Calculated properties

CGeSi₅Sn (space group P222), -3% strain applied along the [001] axis | SCAN | electronic density of states near the Fermi level (within about 0.2 eV) 0.097 states/eV per atom